crystal & system & theory & remark & reaction energy relative to the bare film per pair of charges added to the surfaces, with uptake of H$_2$O (negative if favorable) [eV] \\
\hline
free-standing (011) slab of polar orthorhombic (Pca21) HfO$_2$ with 8 cation layers & polar axis c, 1×2 cell, with 1 × (OH⁻ added on the positive face and H⁺ added on the negative face) per 74 Å² cell & LDA on r2SCAN+rVV10 geometries & not checked against measurements; includes the effect of the field from its faces' net charge; the bare film is only metastable & -3.328 \\